| formula | system | functional | remark | Gibbs free energy at 25 °C of the upper point relative to the lower point (points taken from the ωB97M-V barrier) [kJ/mol] |
|---|---|---|---|---|
| aqueous-phase H2O2/HCl oxidation of the Si–Si bond in a SiH(SiH3)F-SiH3 cluster representing silicon | 3 extra explicit H2O, preassociated etchant at 1 mol/L, multistep oxidation | B3LYP-D4/C-PCM | this method missed its lab check | 83.8 |
| Si-O bond breaking by aqueous NH4⁺ HF2⁻ etchant in the Si(OSiH3)(CH3)2-OSiH3 cluster model of low-k carbon-doped oxide | extra explicit H2O: 3, etchant: 1 mol/L, preassociated, mechanism: associative | B3LYP-D4/C-PCM | this method missed its lab check | 84.3 |
| Hf-O bond breaking by H3PO4(aq) in HfO2 modeled as a Hf(OH)3-OHf(OH)3 cluster | 1 M etchant, 4 more waters treated explicitly, bond from the metal to the incoming group forms first | B3LYP-D4/C-PCM | this method missed its lab check; the metal has fewer neighbors than in many solids, so may react far more easily than its film; the metal may hold too few waters; ωB97M-V's barriers on metals are below measured ones; forms with a further bridge, which can be much lower, were left out | 41.9 |
| Si-O bond breaking by H3PO4(aq) in SiO2 modeled as a Si(OH)2F-OSi(OH)3 cluster | with 1 more explicit water and 1 M etchant, adduct-forming associative path | B3LYP-D4/C-PCM | this method missed its lab check | 44.5 |
| reaction in which H2O2 in water oxidizes the silicon–germanium bond of the SiGe model cluster Si(GeH3)(OH)F-GeH3 | stepwise oxidation mechanism, 3 additional explicit waters, etchant concentration 1 mol/L | B3LYP-D4/C-PCM | this method missed its lab check; ωB97M-V's barriers for Ge and SiGe are far above those from measured etch rates | 67.7 |
| aqueous PAA + HF oxidation of the Si–Ge bond of Si(OH)3–GeH3, a SiGe cluster model | 3 extra explicit H2O, preassociated etchant at 1 mol/L, multistep oxidation | B3LYP-D4/C-PCM | this method missed its lab check; ωB97M-V's barriers for Ge and SiGe are far above those from measured etch rates | 62.4 |
| cleavage of the Si–N bond by aqueous OH⁻ in the Si(OH)3-N(CH3)SiH3 cluster model of SiCN | microsolvated by 3 extra waters, 1 mol/L etchant, associative route | B3LYP-D4/C-PCM | this method missed its lab check; ωB97M-V's Si-N barriers are far below those from measured etch rates | 79.8 |
| wet-etch step in which aqueous NH2O⁻ cleaves the SiC or SiCO model cluster Si(OH)2F-CH2SiH3 at the Si-C bond | microsolvated by 3 extra waters, 1 mol/L etchant, associative route | B3LYP-D4/C-PCM | this method missed its lab check; B3LYP-D4 and ωB97M-V disagree, so the saddle may be misplaced | 171.4 |
| water-induced Sn–O bond scission in aqueous Sn(OH)3-OSn(OH)3 (a molecular model of SnO2) | pure-water hydrolysis, 6 explicit water molecules added | B3LYP-D4/C-PCM | this method missed its lab check; a structure keeps a stray imaginary mode; the metal has fewer neighbors than in many solids, so may react far more easily than its film; the metal may hold too few waters; ωB97M-V's barriers on metals are below measured ones; forms with a further bridge, which can be much lower, were left out | 55.1 |
| germanium Ge-Ge bond oxidation (aqueous, oxidizer H2SO5, cluster model Ge(GeH3)2(OH)-GeH3) | 1 mol dm⁻³ preassociated etchant, 3 further water molecules treated explicitly, oxidation in one elementary step | B3LYP-D4/C-PCM | this method missed its lab check; B3LYP-D4 and ωB97M-V disagree, so the saddle may be misplaced; ωB97M-V's barriers for Ge and SiGe are far above those from measured etch rates | 69.7 |
| the aqueous cleavage of the Ge-H bond of GeH(SiH3)2-H (a cluster model of SiGe) by F⁻ with NH4⁺ | 3 further explicit waters, etchant at 1 mol/L, its parts already together, direct path with no adduct | B3LYP-D4/C-PCM | this method missed its lab check; ωB97M-V's barriers for Ge and SiGe are far above those from measured etch rates | 148.7 |
| aqueous PAA + HF oxidation of the Si–Ge bond of SiH2(OH)–GeH3, a SiGe cluster model | 3 extra explicit H2O, preassociated etchant at 1 mol/L, multistep oxidation | B3LYP-D4/C-PCM | this method missed its lab check; ωB97M-V's barriers for Ge and SiGe are far above those from measured etch rates | 86.7 |
| aqueous oxidation of the Si-Si bond of SiH(NH2)2-SiH3 (a cluster model of silicon-rich nitride) by HO2⁻ | stepwise oxidation mechanism, 3 additional explicit waters, etchant concentration 1 mol/L | B3LYP-D4/C-PCM | this method missed its lab check; probably overstates the barrier, as another protonated group would leave first | 32.3 |
| wet-etch step in which HF2⁻, with NH4⁺ present, breaks the Si-Si bond of Si(OH)F-Si on an edge of a ten-atom silicon cluster terminated by H (cluster model of the (100) Si face), in aqueous solution | extra explicit H2O: 3, etchant: 1 mol/L, preassociated, mechanism: associative | B3LYP-D4/C-PCM | this method missed its lab check | 66.0 |
| the aqueous cleavage of the Si-O bond of SiF3-OTi(OH)3 (a cluster model of a silicate of Ti) by HF | 3 further explicit waters, etchant at 1 mol/L, associative path | B3LYP-D4/C-PCM | this method missed its lab check; the metal has fewer neighbors than in many solids, so may react far more easily than its film; the metal may hold too few waters; forms with a further bridge, which can be much lower, were left out | 39.7 |
| aqueous cleavage of the Ge-O bond of Ge(GeH3)3-OGeH3 (a cluster model of germanium's native oxide) by acid hydrolysis with H3O⁺ | microsolvated by 3 extra waters, 1 mol/L etchant, associative route | B3LYP-D4/C-PCM | this method missed its lab check; rough, as its top isn't a saddle | 31.0 |
| reaction of the SiO2 model cluster Si(OH)F2-OSi(OH)3 with OH⁻ and N(CH3)4⁺ in water that breaks the Si–O bond | extra explicit H2O: 3, etchant: 1 mol/L, preassociated, mechanism: associative | B3LYP-D4/C-PCM | this method missed its lab check | 61.8 |
| Ge–Ge bond-breaking reaction of NH4⁺/HF2⁻ with GeH(OH)2-GeH3, a cluster model for germanium, in water | extra explicit H2O: 3, etchant: 1 mol/L, preassociated, mechanism: associative | B3LYP-D4/C-PCM | this method missed its lab check; ωB97M-V's barriers for Ge and SiGe are far above those from measured etch rates | 144.9 |
| aqueous cleavage of the Sn-O bond of Sn(CH3)(OH)2-OSn(OH)2CH3 (a cluster model of a tin-oxo resist) by Cl⁻ | 1 M etchant, 3 more waters treated explicitly, bond from the metal to the incoming group forms first | B3LYP-D4/C-PCM | this method missed its lab check; the metal has fewer neighbors than in many solids, so may react far more easily than its film; the metal may hold too few waters; ωB97M-V's barriers on metals are below measured ones; forms with a further bridge, which can be much lower, were left out | 33.8 |
| aqueous oxidation of the Ge-Si bond of Ge(OH)-Si at a corner of a ten-atom cage cut from silicon and capped with H, as on a (111) face, with Si elsewhere (a cluster model of SiGe) by HO2⁻ | stepwise oxidation mechanism, 3 additional explicit waters, etchant concentration 1 mol/L | B3LYP-D4/C-PCM | this method missed its lab check; ωB97M-V's barriers for Ge and SiGe are far above those from measured etch rates | 13.5 |
| H3O⁺-driven hydrolytic Si–O bond breaking in aqueous solution for Si(CH2OH)(OH)2–OSiH3, a cluster model of a low-k film or silane monolayer | microsolvated by 3 extra waters, 1 mol/L etchant, associative route | B3LYP-D4/C-PCM | this method missed its lab check; probably too high, as the hydronium must stay beside the bond | 91.9 |
| germanium Ge-Ge bond oxidation (aqueous, oxidizer Br2, cluster model Ge(GeH3)(OH)2-GeH3) | one-step oxidation pathway at c_etchant = 1 M, model with 3 additional explicit H₂O | B3LYP-D4/C-PCM | this method missed its lab check; ωB97M-V's barriers for Ge and SiGe are far above those from measured etch rates | 56.6 |
| aqueous cleavage of the Si-Si bond of SiH2-SiH2 in the ring SiH2(SiH2)4 (a cluster model of amorphous silicon) by HF | extra explicit H2O: 3, etchant: 1 mol/L, pathway: direct, no adduct | B3LYP-D4/C-PCM | this method missed its lab check | 123.1 |
| the aqueous cleavage of the Si-N bond of SiF3-N(CH3)2 (a cluster model of SiCN) by OH⁻ | 3 further explicit waters, etchant at 1 mol/L, associative path | B3LYP-D4/C-PCM | this method missed its lab check; ωB97M-V's Si-N barriers are far below those from measured etch rates | 42.8 |
| reaction in which H2SO5 in water oxidizes the germanium–silicon bond of the SiGe model cluster GeH(SiH3)(OH)-SiH3 | 1 mol dm⁻³ preassociated etchant, 3 further water molecules treated explicitly, oxidation in one elementary step | B3LYP-D4/C-PCM | this method missed its lab check; ωB97M-V's barriers for Ge and SiGe are far above those from measured etch rates | 66.3 |